HISS gives an N vacancy with added 2 F near the interface of Si3N4 on the polar faces of GaN (1.4 Å into the GaN from interface 1, the Ga face, (0001), of GaN against Si3N4) (remark: one site in one model; the defect moves or rebonds away from this site; not checked against measurements) a total binding energy with respect to 2 isolated F atoms (positive = stable), with the charge state held at +1 of 9.00 eV, a total binding energy with respect to 2 isolated F atoms (positive = stable), with the charge state held at 0 of 8.68 eV, a binding energy of 2 F atoms with respect to free atoms, positive for bound, Fermi level at the GaN valence-band edge of 7.27 eV and an E<sub>b</sub> relative to 2 isolated F atoms (E<sub>b</sub> > 0 if bound), E<sub>F</sub> at midgap of GaN of 9.00 eV.

PBEsol ΔSCF on r2SCAN+rVV10 geometries predicts that a Cl atom (bonded to Mo, and to 2 Mo of the surface) of intact adsorbed MoOCl4 on O-covered Mo(110) (0.50 ML, threefold sites, 2×1) (adsorbed at an areal density of 0.89/nm²) (remark: its lab check passed, but had no case like this; partly dissociated, with a bond stretched by over 18%; at best metastable, as a reacted form is lower) has a Cl 2p3/2 binding energy (referenced to the Fermi level, calibrated to one measured line) of 198.89 eV.